LaYB6C6 (R3m), +2% biaxial strain in the (0001) plane | PBE | average DOS within approximately ±0.4 eV of the Fermi level: 0.194 states/eV per atom
bismuth monoselenide (Fm-3m, cubic) | LDA | average DOS within approximately ±0.2 eV of the Fermi level: 0.695 states/eV per atom | mean Fermi velocity ⟨v_F⟩: 10.72 10⁵ m/s | energy relative to the P-3m1 phase: 139.5 meV/atom